First-principles data

Eu2MgWO6 (I4/m)
functional: r2SCAN shifted to the HSE06 gap
n∞: 2.82
electronic contribution to the dielectric constant: 7.93
refractive index n (λ = 589 nm): 1.18
double refraction at long wavelengths: 0.095
optical anisotropy Δn (589 nm): 0.088
photon energy hν at the 1 per micron onset of direct absorption: 1.33 eV

CsAcSeS (R3m)
functional: r2SCAN+rVV10 shifted to the HSE06 gap
n∞: 2.12
electronic contribution to the dielectric constant: 4.49
refractive index n (λ = 589 nm): 2.22
double refraction at long wavelengths: 0.050
optical anisotropy Δn (589 nm): 0.066
νd: 15

InSe3 (P1)
functional: r2SCAN+rVV10 shifted to the HSE06 gap
n∞: 2.80
electronic contribution to the dielectric constant: 7.84
refractive index n (λ = 589 nm): 3.38
double refraction at long wavelengths: 0.519
optical anisotropy Δn (589 nm): 0.874
photon energy hν at the 1 per micron onset of direct absorption: 1.83 eV

LiSrBiS3 (P21/m)
functional: r2SCAN shifted to the HSE06 gap
n∞: 2.64
electronic contribution to the dielectric constant: 6.96
refractive index n (λ = 589 nm): 2.89
double refraction at long wavelengths: 0.094
optical anisotropy Δn (589 nm): 0.139
photon energy hν at the 1 per micron onset of direct absorption: 2.69 eV

CsRa2I5 (Immm)
functional: r2SCAN+rVV10 shifted to the HSE06 gap
n∞: 1.87
electronic contribution to the dielectric constant: 3.49
refractive index n (λ = 589 nm): 1.92
double refraction at long wavelengths: 0.038
optical anisotropy Δn (589 nm): 0.043
νd: 24

SrHClF2 (P21/m)
functional: r2SCAN shifted to the HSE06 gap
n∞: 1.61
electronic contribution to the dielectric constant: 2.58
refractive index n (λ = 589 nm): 1.62
double refraction at long wavelengths: 0.059
optical anisotropy Δn (589 nm): 0.061
νd: 64

NaCoSeS (R3m)
functional: r2SCAN shifted to the HSE06 gap
n∞: 3.01
electronic contribution to the dielectric constant: 9.05
refractive index n (λ = 589 nm): 3.79
double refraction at long wavelengths: 0.547
optical anisotropy Δn (589 nm): 0.892
photon energy hν at the 1 per micron onset of direct absorption: 2.24 eV

In2BP3O12 (P63/m)
functional: r2SCAN shifted to the HSE06 gap
n∞: 1.62
electronic contribution to the dielectric constant: 2.64
refractive index n (λ = 589 nm): 1.64
double refraction at long wavelengths: 0.000
optical anisotropy Δn (589 nm): 0.000
νd: 70

Cd2SiO4 (Fddd)
functional: r2SCAN shifted to the HSE06 gap
n∞: 1.86
electronic contribution to the dielectric constant: 3.44
refractive index n (λ = 589 nm): 1.89
double refraction at long wavelengths: 0.053
optical anisotropy Δn (589 nm): 0.056
νd: 35
experiment: size of the birefringence = 0.014 (at 589 nm)

brannerite-type MgV2O6 (C2/m)
functional: r2SCAN+rVV10 shifted to the HSE06 gap
n∞: 2.07
electronic contribution to the dielectric constant: 4.30
refractive index n (λ = 589 nm): 2.15
double refraction at long wavelengths: 0.197
optical anisotropy Δn (589 nm): 0.226
νd: 21

CaSnO3 (C2/c)
functional: r2SCAN shifted to the HSE06 gap
n∞: 1.91
electronic contribution to the dielectric constant: 3.66
refractive index n (λ = 589 nm): 1.95
double refraction at long wavelengths: 0.026
optical anisotropy Δn (589 nm): 0.027
νd: 35

RbThS2F (P21/m)
functional: r2SCAN+rVV10 shifted to the HSE06 gap
n∞: 2.00
electronic contribution to the dielectric constant: 3.99
refractive index n (λ = 589 nm): 2.07
double refraction at long wavelengths: 0.249
optical anisotropy Δn (589 nm): 0.296
νd: 18

LiBiGe2O6 (C2/c)
functional: r2SCAN shifted to the HSE06 gap
n∞: 1.91
electronic contribution to the dielectric constant: 3.65
refractive index n (λ = 589 nm): 1.96
double refraction at long wavelengths: 0.048
optical anisotropy Δn (589 nm): 0.048
νd: 26

C4HBr2NO2 (P21/c)
functional: r2SCAN+rVV10 shifted to the HSE06 gap
n∞: 1.88
electronic contribution to the dielectric constant: 3.53
refractive index n (λ = 589 nm): 1.97
double refraction at long wavelengths: 0.484
optical anisotropy Δn (589 nm): 0.582
νd: 10

LiCaYBr6 (P-31c)
functional: r2SCAN+rVV10 shifted to the HSE06 gap
n∞: 1.84
electronic contribution to the dielectric constant: 3.40
refractive index n (λ = 589 nm): 1.88
double refraction at long wavelengths: 0.010
optical anisotropy Δn (589 nm): 0.011
νd: 31

Cs5AsP4Se12 (P42/m)
functional: r2SCAN+rVV10 shifted to the HSE06 gap
n∞: 2.36
electronic contribution to the dielectric constant: 5.57
refractive index n (λ = 589 nm): 2.57
double refraction at long wavelengths: 0.043
optical anisotropy Δn (589 nm): 0.093
photon energy hν at the 1 per micron onset of direct absorption: 2.73 eV